Calculated properties

Crystal	Space group	Case	Method	Formation energy [eV]
cadmium gallate spinel	-	neutral vacancy on the oxygen sublattice (V<sub>O</sub>), O-rich chemical potentials	r2SCAN meta-GGA	4.17
copper molybdate-III	P-1	neutral vacancy on the oxygen sublattice (V<sub>O</sub>), O-rich chemical potentials	r2SCAN meta-GGA	2.56
TaVO<sub>5</sub>	Pnma	neutral vacancy on the oxygen sublattice (v<sub>O</sub>), O-rich chemical potentials	r2SCAN meta-GGA	4.54
Na2CdSiO4	I-4	neutral Cd vacancy, Cd-rich	GGA-PBEsol	5.19
SrSiN<sub>2</sub>	P2<sub>1</sub>/c	neutral vacancy on the nitrogen sublattice (V<sub>N</sub>), N-rich chemical potentials	r2SCAN meta-GGA	4.69
Tl<sub>3</sub>VSe<sub>4</sub>	I-43m	neutral vacancy on the selenium sublattice (v<sub>Se</sub>), Se-rich chemical potentials	r2SCAN+rVV10	2.86
TiPt<sub>3</sub>	I4/mmm	neutral vacancy on the titanium sublattice (V<sub>Ti</sub>), Ti-rich chemical potentials	GGA-PBE	3.90
beryllium chromate (BeCrO<sub>4</sub>)	I-4	neutral vacancy on the oxygen sublattice (V<sub>O</sub>), O-rich chemical potentials	r2SCAN+U	3.52
NaBiNi<sub>2</sub>O<sub>6</sub>	P312	neutral vacancy on the oxygen sublattice (V<sub>O</sub>), O-rich chemical potentials	r2SCAN meta-GGA	1.71
Sr<sub>2</sub>MnO<sub>4</sub>	I4/mmm	neutral vacancy on the oxygen sublattice (V<sub>O</sub>), O-rich chemical potentials	r2SCAN+U	2.38
Pt<sub>3</sub>Cu<sub>2</sub>Zn	P-3m1	neutral vacancy on the zinc sublattice (V<sub>Zn</sub>), Zn-rich chemical potentials	r2SCAN meta-GGA	2.57
TaMoN	P4/nmm	neutral vacancy on the nitrogen sublattice (V<sub>N</sub>), N-rich chemical potentials	r2SCAN meta-GGA	3.36
sulvanite-type copper vanadium selenide	-	neutral vacancy on the selenium sublattice (v<sub>Se</sub>), Se-rich chemical potentials	r2SCAN+rVV10	3.61
HP3-silicon disulfide	-	neutral vacancy on the silicon sublattice (V<sub>Si</sub>), Si-rich chemical potentials	r2SCAN meta-GGA	4.48
Ta<sub>4</sub>N<sub>5</sub>	I4/m	neutral vacancy on the nitrogen sublattice (V<sub>N</sub>), N-rich chemical potentials	r2SCAN meta-GGA	2.66
MgVO<sub>3</sub>	Cmcm	neutral vacancy on the oxygen sublattice (v<sub>O</sub>), O-rich chemical potentials	r2SCAN+U	5.84
defect chalcopyrite CdAl2Se4	I-4	neutral Cd vacancy, Cd-rich	r2SCAN+rVV10	3.82
Sr<sub>3</sub>La<sub>4</sub>Cu<sub>7</sub>O<sub>21</sub>	R3	neutral vacancy on the oxygen sublattice (V<sub>O</sub>), O-rich chemical potentials	r2SCAN meta-GGA	0.16
LiBiO3	R3c	neutral O vacancy, O-rich	r2SCAN meta-GGA	1.35
SnSi<sub>4</sub>O(AsO<sub>4</sub>)<sub>6</sub>	R-3	neutral vacancy on the oxygen sublattice (V<sub>O</sub>), O-rich chemical potentials	r2SCAN meta-GGA	2.21
CoTaS4	P21/m	neutral S vacancy, S-rich	r2SCAN+rVV10	1.79
Ba2CdAs2	Pmmn	neutral Cd vacancy, Cd-rich	r2SCAN meta-GGA	1.60
AcGaO<sub>3</sub>	R-3c	neutral vacancy on the oxygen sublattice (V<sub>O</sub>), O-rich chemical potentials	r2SCAN meta-GGA	5.67
CdI2-type cobalt dioxide	-	neutral vacancy on the oxygen sublattice (V<sub>O</sub>), O-rich chemical potentials	r2SCAN+U	1.73
kyanite (Al<sub>2</sub>SiO<sub>5</sub>)	P-1	neutral vacancy on the silicon sublattice (V<sub>Si</sub>), Si-rich chemical potentials	r2SCAN meta-GGA	14.84
ScSiS<sub>3</sub>	R-3	neutral vacancy on the silicon sublattice (V<sub>Si</sub>), Si-rich chemical potentials	r2SCAN meta-GGA	3.44
orthorhombic antimony selenide	Pnma	neutral vacancy on the selenium sublattice (V<sub>Se</sub>), Se-rich chemical potentials	r2SCAN+rVV10	1.67
CsAlSe<sub>2</sub>	C2/c	neutral vacancy on the aluminum sublattice (V<sub>Al</sub>), Al-rich chemical potentials	r2SCAN meta-GGA	4.96
ScNi<sub>2</sub>Si<sub>2</sub>	I4/mmm	neutral vacancy on the nickel sublattice (V<sub>Ni</sub>), Ni-rich chemical potentials	r2SCAN meta-GGA	1.47
CaZrTeO6	P312	neutral O vacancy, O-rich	r2SCAN meta-GGA	3.32
MoTeO<sub>6</sub>	R-3	neutral vacancy on the oxygen sublattice (V<sub>O</sub>), O-rich chemical potentials	r2SCAN+U	1.57
Sr<sub>2</sub>MnFeO<sub>6</sub>	P4/mmm	neutral vacancy on the oxygen sublattice (V<sub>O</sub>), O-rich chemical potentials	r2SCAN+U	0.46